Relaxed structures from a DFT study of an ordered monolayer of the phosphonic acid C12H24F3O3P (R-PO(OH)2 → RPO3H* + ½ H2, R = 12,12,12-trifluorododecyl) on bare Cu(100)

They can include metastable forms, forms that only their symmetry keeps from distorting, and reference structures, such as a clean host or a free molecule. Many lattices were held, and may come from another functional. Learned potentials proposed many of the starting structures, and made any amorphous part.

A slab (24 C, 28 Cu, 6 F, 46 H, 6 O and 2 P atoms), relaxed in rev-vdW-DF2 with the first 14 atoms held:
112
Lattice="-7.5525 2.5175 0 -2.5175 -5.035 0 0 0 42" pbc="T T F"
Cu -3.776 -3.776 1
Cu -8.811 -1.259 1
Cu -6.294 -1.259 1
Cu -3.776 -1.259 1
Cu -1.259 -1.259 1
Cu -6.294 1.259 1
Cu -3.776 1.259 1
Cu -7.553 -2.517 2.78
Cu -5.035 -2.518 2.78
Cu -2.518 -2.518 2.78
Cu -7.553 0 2.78
Cu -5.035 0 2.78
Cu -2.518 0 2.78
Cu 0 0 2.78
Cu -6.305 -3.761 4.645
Cu -3.788 -3.792 4.614
Cu -3.782 -1.259 4.612
Cu -8.789 -1.227 4.628
Cu -6.283 1.237 4.638
Cu -1.262 -1.266 4.662
Cu -6.297 -1.249 4.688
Cu -2.539 -4.998 6.345
Cu -5.053 -2.569 6.424
Cu -2.519 -2.516 6.418
Cu -7.53 -2.502 6.458
Cu -5.025 -0.004 6.452
Cu -2.515 -0.04 6.469
Cu -7.549 0.059 6.569
O -8.81 -2.24 8.045
O -3.958 -2.732 8.225
O -3.871 -0.156 8.268
O -7.214 0.459 8.668
H -3.516 -4.139 9.04
P -4.176 -1.438 9.067
P -6.921 1.901 9.133
H -6.282 -0.692 9.2
O -5.661 -1.399 9.612
O -0.712 0.098 9.597
H -2.125 -1.848 10.126
H -4.846 1.572 10.156
C -3.137 -1.649 10.517
C -5.841 1.818 10.573
H -8.027 -1.083 10.827
H -3.484 -2.582 11.002
H -2.852 0.443 10.993
H -6.16 0.947 11.174
C -8.267 -1.962 11.452
C -3.105 -0.494 11.518
H -9.249 -1.761 11.919
H -6.225 -2.329 12.026
H -4.105 -0.352 11.969
H -1.097 -0.981 12.122
C -7.194 -2.149 12.529
C -2.068 -0.765 12.608
H -6.826 -0.052 12.949
H -4.131 -3.731 13.047
H -7.417 -3.071 13.102
H -2.345 -1.688 13.157
C -7.041 -0.983 13.508
C -1.882 0.381 13.6
H -4.978 -1.42 13.99
H -7.999 -0.804 14.034
H -2.842 0.601 14.107
H -7.407 2.358 14.12
C -5.928 -1.232 14.529
C -0.804 0.079 14.64
H -5.479 0.837 14.993
H -2.808 -2.901 15.084
H -6.146 -2.169 15.08
H -1.079 -0.842 15.193
C -5.716 -0.099 15.535
C -3.081 -3.823 15.634
H -3.662 -0.606 15.996
H -8.598 -1.858 16.12
H -6.663 0.099 16.076
H -4.025 -3.587 16.163
C -4.604 -0.399 16.542
C -9.542 -1.629 16.654
H -6.641 -3.377 17.029
H -1.486 -2.094 17.129
H -4.846 -1.337 17.082
H -9.811 -2.558 17.195
C -4.364 0.716 17.56
C -1.743 -3.029 17.666
H -2.3 0.23 18.003
H -7.239 -1.004 18.135
H -5.303 0.916 18.114
H -2.684 -2.812 18.208
C -3.248 0.387 18.554
C -8.195 -0.845 18.673
H -3.474 -0.573 19.05
H -5.311 -2.609 19.128
H -8.429 -1.804 19.167
H -7.751 1.195 19.246
C -5.566 -3.567 19.619
C -8.012 0.238 19.736
H -3.501 -4.093 20.116
H -6.513 -3.401 20.161
H -1.417 -2.115 20.26
H -5.954 -0.274 20.276
C -4.47 -3.939 20.621
C -6.935 -0.128 20.759
F -3.913 -1.663 21.123
H -2.2 0.163 21.15
F -8.9 -2.892 21.274
H -7.189 -1.065 21.279
C -4.25 -2.89 21.681
C -6.752 0.922 21.823
F -5.365 -2.669 22.435
F -3.236 -3.211 22.526
F -7.897 1.155 22.527
F -5.78 0.596 22.715

A slab (24 C, 28 Cu, 6 F, 46 H, 6 O and 2 P atoms), relaxed in rev-vdW-DF2 with the first 14 atoms held:
112
Lattice="-7.5525 2.5175 0 -2.5175 -5.035 0 0 0 42" pbc="T T F"
Cu -3.776 -3.776 1
Cu -8.811 -1.259 1
Cu -6.294 -1.259 1
Cu -3.776 -1.259 1
Cu -1.259 -1.259 1
Cu -6.294 1.259 1
Cu -3.776 1.259 1
Cu -7.553 -2.517 2.78
Cu -5.035 -2.518 2.78
Cu -2.518 -2.518 2.78
Cu -7.553 0 2.78
Cu -5.035 0 2.78
Cu -2.518 0 2.78
Cu 0 0 2.78
Cu -6.299 -3.769 4.649
Cu -6.305 -1.274 4.629
Cu -3.78 -1.266 4.621
Cu -1.25 -1.256 4.619
Cu -3.761 -3.759 4.656
Cu -8.827 -1.278 4.666
Cu -6.281 1.265 4.65
Cu -7.547 -0.013 6.361
Cu -2.524 0.028 6.357
Cu -7.543 -2.527 6.5
Cu -5.029 -2.548 6.466
Cu -2.477 -2.498 6.478
Cu -5.053 -0.009 6.451
Cu -0.044 -0.016 6.509
O -5.006 -1.259 8.141
O -2.545 -1.924 8.43
O -7.557 -3.031 8.493
O -7.576 2.44 8.483
P -3.756 -1.203 9.05
H -4.054 1.015 9.006
H -1.531 -2.817 9.188
P -8.788 -2.481 9.261
O -3.366 0.304 9.33
O -8.476 -0.974 9.662
H -4.245 -3.037 10.466
H -6.576 0.608 10.584
C -4.092 -1.957 10.655
C -6.424 1.676 10.83
H -5.051 -1.549 11.026
H -1.991 -2.007 11.189
H -6.832 -3.518 11.307
H -7.366 2.031 11.289
C -2.947 -1.711 11.651
C -7.759 -3.153 11.783
H -2.87 -0.627 11.855
H -7.615 -2.071 11.959
H -3.281 -3.542 12.768
C -3.091 -2.469 12.973
H -5.624 0.097 12.959
C -5.421 1.174 13.127
H -8.527 -0.246 13.277
H -3.974 -2.101 13.53
H -3.313 0.897 13.491
H -6.314 1.576 13.646
C -1.831 -2.331 13.832
H -1.595 -1.255 13.956
C -4.188 1.329 14.014
H -6.478 -2.628 14.135
H -2.203 -4.05 15.1
C -1.922 -2.983 15.212
H -4.593 -0.377 15.29
H -7.364 -0.886 15.436
C -4.308 0.689 15.396
H -2.201 0.274 15.63
H -2.74 -2.513 15.791
C -8.166 -0.366 15.998
H -7.853 0.697 16.049
H -5.13 1.171 15.961
H -5.213 -3.183 16.247
C -3.006 0.789 16.19
H -8.584 -1.988 17.374
C -8.241 -0.935 17.415
H -6.144 -1.438 17.591
H -3.439 -0.834 17.558
C -3.085 0.215 17.602
H -0.996 -0.321 17.775
H -1.461 -2.906 17.991
C -6.905 -0.866 18.157
H -6.546 0.183 18.165
H -3.849 0.769 18.183
H -3.888 -3.723 18.336
C -1.747 0.269 18.338
H -7.339 -2.43 19.596
C -6.966 -1.387 19.594
H -4.88 -1.943 19.737
H -2.23 -1.265 19.79
C -1.824 -0.236 19.776
H -7.325 1.623 19.978
H -7.707 -0.801 20.171
C -5.608 -1.329 20.298
H -5.228 -0.292 20.278
H -2.55 0.38 20.341
H -2.554 -4.232 20.401
C -0.471 -0.207 20.486
C -5.684 -1.818 21.746
H -6.026 -2.865 21.792
F -3.391 -2.474 21.792
C -0.587 -0.591 21.964
H -0.92 -1.636 22.08
F -5.83 1.348 22.096
H -6.399 -1.222 22.333
C -4.365 -1.764 22.465
H -1.322 0.041 22.484
F -3.869 -0.493 22.599
C -6.841 2.061 22.708
F -8.908 -1.679 22.778
F -4.435 -2.296 23.717
F -6.921 1.601 23.986

A slab (24 C, 28 Cu, 6 F, 46 H, 6 O and 2 P atoms), relaxed in rev-vdW-DF2 with the first 14 atoms held:
112
Lattice="-7.5525 2.5175 0 -2.5175 -5.035 0 0 0 42" pbc="T T F"
Cu -3.776 -3.776 1
Cu -8.811 -1.259 1
Cu -6.294 -1.259 1
Cu -3.776 -1.259 1
Cu -1.259 -1.259 1
Cu -6.294 1.259 1
Cu -3.776 1.259 1
Cu -7.553 -2.517 2.78
Cu -5.035 -2.518 2.78
Cu -2.518 -2.518 2.78
Cu -7.553 0 2.78
Cu -5.035 0 2.78
Cu -2.518 0 2.78
Cu 0 0 2.78
Cu -3.781 -3.782 4.622
Cu -8.8 -1.253 4.617
Cu -3.787 1.243 4.629
Cu -6.281 -1.252 4.651
Cu -3.781 -1.252 4.651
Cu -1.244 -1.239 4.655
Cu -6.309 1.241 4.664
Cu -7.547 -2.528 6.361
Cu -2.519 -2.491 6.361
Cu -10.028 -2.496 6.474
Cu -5.052 -2.523 6.452
Cu -7.594 -0.009 6.504
Cu -5.025 -0.008 6.498
Cu -2.51 -0.031 6.467
O -4.999 -3.773 8.136
O -2.52 -4.37 8.413
O -5.05 -0.492 8.494
O -7.575 0.019 8.479
H -4.085 -1.488 9.03
P -3.754 -3.705 9.052
H -9.04 -2.744 9.161
P -6.264 0.107 9.251
O -3.411 -2.199 9.381
O -5.905 1.614 9.616
H -1.691 -0.548 10.428
C -4.078 -4.505 10.638
H -6.636 -1.808 10.595
C -6.449 -0.743 10.832
H -5.048 -4.122 11.008
H -9.541 -2.055 11.213
H -4.353 -0.981 11.323
H -7.382 -0.352 11.282
C -2.95 -4.252 11.65
H -2.861 -3.165 11.833
C -5.266 -0.572 11.789
H -5.079 0.506 11.953
H -0.838 -1.014 12.801
H -5.746 -2.323 12.976
C -0.617 0.057 12.986
C -5.484 -1.258 13.139
H -8.585 -2.812 13.321
H -3.396 -1.653 13.506
H -1.495 0.464 13.524
H -6.355 -0.805 13.655
C -9.434 -2.345 13.858
H -9.165 -1.275 13.968
C -4.245 -1.167 14.026
H -3.955 -0.103 14.14
H -7.375 1.007 15.146
C -7.041 2.06 15.245
H -4.751 -2.839 15.31
C -4.404 -1.791 15.411
H -4.952 1.552 15.462
H -2.323 -2.318 15.646
H -0.283 0.06 15.819
C -8.246 -2.932 16.029
H -5.198 -1.26 15.972
H -7.888 -1.884 16.083
C -3.1 -1.761 16.206
H -2.733 -0.717 16.264
H -6.207 0.49 17.396
C -5.822 1.529 17.443
H -3.604 -3.367 17.571
C -3.206 -2.333 17.617
H -3.743 0.95 17.605
H -8.69 -0.424 17.777
H -6.57 2.102 18.026
C -7 -3.493 18.181
H -6.604 -2.458 18.199
H -3.947 -1.75 18.199
C -1.867 -2.336 18.351
H -1.456 -1.307 18.364
H -4.959 -0.026 19.602
C -4.557 1.006 19.611
H -2.381 -3.881 19.783
C -1.954 -2.86 19.782
H -2.488 0.388 19.753
H -7.465 -1.04 19.965
H -5.283 1.606 20.194
H -5.306 -2.988 20.295
C -3.199 1.022 20.314
H -2.664 -2.237 20.358
H -7.699 0.655 20.413
C -8.151 -0.348 20.487
H -3.637 -0.509 21.809
F -0.99 -0.111 21.81
C -3.287 0.535 21.762
C -8.264 -0.75 21.959
H -8.601 -1.794 22.065
F -5.954 -1.331 22.07
H -4 1.138 22.345
H -1.444 -2.638 22.489
C -1.972 0.584 22.489
F -4.001 -3.181 22.647
C -6.962 -0.627 22.698
F -6.513 0.668 22.783
F -2.046 0.03 23.732
F -7.035 -1.104 23.971

A slab (24 C, 28 Cu, 6 F, 46 H, 6 O and 2 P atoms), relaxed in rev-vdW-DF2 with the first 14 atoms held:
112
Lattice="-7.5525 2.5175 0 -2.5175 -5.035 0 0 0 42" pbc="T T F"
Cu -3.776 -3.776 1
Cu -8.811 -1.259 1
Cu -6.294 -1.259 1
Cu -3.776 -1.259 1
Cu -1.259 -1.259 1
Cu -6.294 1.259 1
Cu -3.776 1.259 1
Cu -7.553 -2.517 2.78
Cu -5.035 -2.518 2.78
Cu -2.518 -2.518 2.78
Cu -7.553 0 2.78
Cu -5.035 0 2.78
Cu -2.518 0 2.78
Cu 0 0 2.78
Cu -6.298 -3.766 4.646
Cu -6.304 -1.271 4.629
Cu -3.779 -1.262 4.62
Cu -1.25 -1.254 4.618
Cu -6.28 1.267 4.648
Cu -3.759 -3.757 4.654
Cu -8.826 -1.277 4.665
Cu -7.546 -0.011 6.362
Cu -2.521 0.035 6.359
Cu -7.538 -2.524 6.497
Cu -5.026 -2.54 6.461
Cu -2.476 -2.492 6.474
Cu -5.051 -0.007 6.452
Cu -0.042 -0.012 6.505
O -5.004 -1.251 8.156
O -2.557 -1.969 8.44
O -7.544 -3.048 8.485
O -7.569 2.387 8.478
P -3.743 -1.199 9.047
H -4.012 1.017 8.981
H -1.554 -2.856 9.191
P -8.782 -2.517 9.256
O -3.308 0.307 9.272
O -8.488 -1.009 9.66
H -4.275 -2.976 10.52
H -6.555 0.568 10.58
C -4.081 -1.898 10.68
C -6.407 1.636 10.824
H -5.019 -1.447 11.054
H -1.981 -2.042 11.197
H -6.82 -3.58 11.31
H -7.35 1.988 11.285
C -2.914 -1.673 11.655
C -7.74 -3.181 11.772
H -2.775 -0.587 11.811
H -7.575 -2.096 11.908
H -3.345 -3.432 12.851
C -3.085 -2.366 13.009
H -5.662 0.13 13.02
C -5.417 1.204 13.144
H -8.537 -0.252 13.289
H -3.318 0.859 13.503
H -3.935 -1.921 13.563
H -6.29 1.659 13.653
C -1.807 -2.277 13.846
H -1.508 -1.214 13.941
C -4.171 1.345 14.016
H -6.416 -2.617 14.091
H -2.241 -3.945 15.163
C -1.907 -2.891 15.243
H -7.364 -0.875 15.434
H -4.644 -0.289 15.36
C -4.302 0.764 15.422
H -2.215 0.254 15.638
H -2.691 -2.367 15.824
C -8.133 -0.317 16.004
H -7.778 0.733 16.036
H -5.09 1.307 15.98
H -5.14 -3.164 16.215
C -2.985 0.824 16.194
H -8.581 -1.908 17.408
C -8.203 -0.867 17.43
H -6.118 -1.428 17.58
H -3.455 -0.746 17.611
C -3.068 0.292 17.623
H -0.992 -0.294 17.781
H -8.948 -0.288 18.012
C -6.855 -0.832 18.153
H -6.467 0.206 18.152
H -3.808 0.885 18.197
H -3.835 -3.681 18.326
C -1.721 0.321 18.344
H -7.31 -2.381 19.601
C -6.916 -1.347 19.592
H -4.84 -1.944 19.738
H -2.23 -1.186 19.814
C -1.799 -0.167 19.788
H -7.311 1.654 19.968
H -7.643 -0.744 20.17
C -5.556 -1.312 20.295
H -5.155 -0.284 20.27
H -2.506 -4.2 20.407
H -2.504 0.471 20.354
C -0.441 -0.168 20.487
C -5.645 -1.795 21.744
H -5.996 -2.838 21.792
F -3.349 -2.447 21.811
C -0.552 -0.564 21.962
H -0.893 -1.606 22.071
F -5.794 1.375 22.056
H -6.36 -1.192 22.324
C -4.334 -1.748 22.48
H -1.278 0.07 22.493
F -3.843 -0.48 22.641
C -6.799 2.071 22.697
F -8.868 -1.671 22.792
F -4.422 -2.3 23.723
F -6.866 1.58 23.964

A slab (24 C, 28 Cu, 6 F, 46 H, 6 O and 2 P atoms), relaxed in rev-vdW-DF2 with the first 14 atoms held:
112
Lattice="-7.5525 2.5175 0 -2.5175 -5.035 0 0 0 42" pbc="T T F"
Cu -3.776 -3.776 1
Cu -8.811 -1.259 1
Cu -6.294 -1.259 1
Cu -3.776 -1.259 1
Cu -1.259 -1.259 1
Cu -6.294 1.259 1
Cu -3.776 1.259 1
Cu -7.553 -2.517 2.78
Cu -5.035 -2.518 2.78
Cu -2.518 -2.518 2.78
Cu -7.553 0 2.78
Cu -5.035 0 2.78
Cu -2.518 0 2.78
Cu 0 0 2.78
Cu -3.788 -3.806 4.642
Cu -3.764 -1.266 4.614
Cu -8.8 -1.229 4.644
Cu -6.307 1.264 4.607
Cu -6.282 -3.765 4.656
Cu -6.312 -1.276 4.655
Cu -1.265 -1.26 4.687
Cu -5.041 -0.002 6.327
Cu -2.482 -2.521 6.427
Cu -0.03 0.008 6.395
Cu -7.532 -2.545 6.474
Cu -5.057 -2.506 6.451
Cu -7.513 0.004 6.54
Cu -2.579 -0.007 6.564
O -3.742 -2.72 8.059
O -8.852 -2.317 8.078
O -2.969 -0.343 8.637
O -6.947 0.274 8.562
P -3.727 -1.599 9.13
H -5.863 -0.74 9.076
P -6.769 1.695 9.152
H -1.391 -0.253 9.292
O -5.207 -1.321 9.606
O -0.547 -0.323 9.849
H -4.594 1.403 9.978
H -1.936 -2.503 10.351
C -5.558 1.607 10.483
C -2.95 -2.178 10.64
H -7.655 -1.328 10.85
H -3.486 -3.077 10.988
H -5.802 0.698 11.062
H -2.647 -0.111 11.245
C -7.932 -2.229 11.426
C -2.885 -1.081 11.715
H -8.899 -2.017 11.919
H -5.903 -2.732 11.964
H -3.878 -0.957 12.183
H -0.875 -1.615 12.259
C -6.859 -2.524 12.481
C -1.825 -1.377 12.773
H -7.128 -3.458 13.015
H -6.346 -0.479 12.981
H -3.842 -4.347 13.148
H -2.104 -2.286 13.342
C -6.646 -1.409 13.505
C -1.587 -0.215 13.734
H -7.604 -1.175 14.009
H -4.645 -2.036 14.05
H -7.096 1.772 14.192
H -2.524 0.034 14.27
C -5.59 -1.761 14.556
C -0.476 -0.507 14.74
H -5.006 0.273 15.011
H -5.911 -2.67 15.103
H -2.461 -3.487 15.159
H -0.731 -1.424 15.308
C -5.317 -0.639 15.559
C -2.725 -4.404 15.721
H -3.308 -1.266 16.072
H -6.257 -0.37 16.078
H -8.231 -2.435 16.163
H -3.656 -4.161 16.27
C -4.247 -0.994 16.593
C -9.164 -2.209 16.716
H -4.557 -1.906 17.142
H -3.677 1.046 17.05
H -8.649 -0.158 17.187
H -6.903 1.896 17.262
C -3.965 0.125 17.596
C -8.901 -1.093 17.725
H -1.927 -0.43 18.073
H -4.9 0.379 18.135
H -6.84 -1.589 18.166
H -2.282 -3.392 18.28
C -2.876 -0.232 18.609
C -7.788 -1.43 18.716
H -3.142 -1.178 19.112
H -4.888 -3.234 19.162
H -8.019 -2.39 19.212
H -7.34 0.608 19.289
C -2.652 0.855 19.662
C -7.594 -0.35 19.78
H -3.118 -4.734 20.18
H -3.598 1.051 20.197
H -5.527 -0.858 20.288
H -8.544 -0.189 20.317
C -1.572 0.468 20.675
C -6.501 -0.717 20.786
F -3.501 -2.301 21.179
H -1.838 -0.462 21.202
H -6.744 -1.656 21.308
F -5.975 1.561 21.299
C -3.867 -3.52 21.735
C -6.305 0.33 21.851
F -4.988 -3.277 22.474
F -2.872 -3.856 22.598
F -7.43 0.537 22.593
F -5.298 0.017 22.709
